First-principles data

Formula	System	Method	Remark	Interatomic Zn-F distance in the activated complex (bond made by the reaction) [Å]	Interatomic O-H distance in the activated complex (bond made by the reaction) [Å]	r(F-H) at the TS, bond broken [Å]	Length of the shortest of 3 scissile O-Zn bonds in the transition-state geometry [Å]	O–Zn separation at the saddle point (longest of 3 bonds broken in the reaction) [Å]	Lower-bound estimate of the imaginary harmonic frequency at the transition state [1/cm]
hydroxylated wurtzite ZnO(0001), with 5.6 bridging OH per nm²	etch step *Zn + *OH + HF(g) → *Zn-F + H2O(g) (HF turning OH into H2O), 1.08 nm² surface cell	r²SCAN+rVV10	the polar slab has an unscreened field; the saddle covers only a later part of the step	2.55	1.01	1.56	2.05	3.63	66